* cubic NaCl (100)/stannite Ag2ZnSnS4 (110) interface, coincidence cell 2: r²SCAN+rVV10 with HSE06 band edges valence band offset (NaCl relative to Ag2ZnSnS4) -2.03 eV, conduction band offset (NaCl relative to Ag2ZnSnS4) 3.33 eV
* Pnma SrGd2O4(001) on Fm-3m CsH(100): r²SCAN+rVV10 work of separation W_sep 0.637 J/m2, smallest cross-interface atomic separation 2.32 Å, interfacial dipole 1.95 eV
* Ru3Rh deposited on ZrO2: r²SCAN (remark: a learned potential made the glass; this method failed a lab check: effective work function on HfO₂) gate electrode EWF 4.48 eV
* P-3m1 ZrTe2(0001) on I4/mmm BaO2(110): r²SCAN+rVV10 smallest cross-interface atomic separation 3.52 Å, interfacial dipole 1.63 eV